Computed values

1. Ti2Bi [I4/mmm]: r²SCAN minimum Ti–Ti interatomic distance 2.93 Å, d_NN(Ti–Bi) 2.96 Å
2. Np2AsH2Se [P-3m1]: r²SCAN d_NN(Np–H) 2.27 Å, d_NN(H–Se) 2.97 Å, d_NN(Np–As) 2.97 Å
3. AlGa2Rh2NiHf3 [Amm2]: r²SCAN d_NN(Ni–Al) 2.45 Å, d_NN(Ni–Ga) 2.47 Å, d_NN(Rh–Al) 2.69 Å, d_NN(Hf–Rh) 2.73 Å
4. Ac2GeTe [R-3m]: r²SCAN+rVV10 d_NN(Ac–Ge) 3.20 Å, d_NN(Ac–Te) 3.45 Å